Be5Pt [F-43m], applied [001]–[110] shear of +1.12%
functional: PBEsol
strain energy E_s: 0.564 meV/atom
shear stress: 1.844 GPa

TiCoSi [P4/nmm], pressure: 5 GPa
functional: r2SCAN
atomic volume: 13 Å³/atom

PtNiAgAl3 [P4mm]
functional: HSE06
atomic volume: 14 Å³/atom

Sc2In2Y3N7 [R3m]
functional: PBEsol
theoretical lowest direct band-gap energy E_dir: 1.278 eV

CdSnO3 [C2/m]
functional: vdW-DF-cx
remark: doubtful: it includes the strain energy of another functional's geometry
enthalpy of formation: -1.5 eV per atom

MgScCu [Cmcm]
functional: HISS
theoretical bandgap: 0.0 eV

Ba2Ca4Sr3Mg3 [C2/m]
functional: r2SCAN
enthalpy of formation: 0.0 eV per atom

Mo3Rh [Immm]
functional: PBEsol
bulk elastic modulus: 275 GPa